{"formula": "ordered In0.125Al0.875N", "sg": "#8", "case": "sulfur substituting for nitrogen, atomically ordered alloy, substitution at the 2a Wyckoff site, 4 neighbouring Al atoms, average site–Al distance 1.94 Å", "xc": "DD-RSH-CAM", "remark": "a further charge may be stable; this method missed its lab check", "most positive thermodynamically stable charge state [e]": 1, "lowest thermodynamically stable charge state [e]": 0.00}
{"formula": "AlRh", "sg": "#221", "case": "Cl bound to the Al vacancy, Cl coordinated by 8 Rh and 6 Al, vacancy formation energy included, Cl from HCl releasing H2, removed Al referenced to elemental Al", "xc": "RPBE on rescaled r2SCAN geometries", "remark": "not checked against measurements", "solution energy without ZPE correction [eV]": 5.48, "solution energy E_sol with r²SCAN ZPE [eV]": 5.47}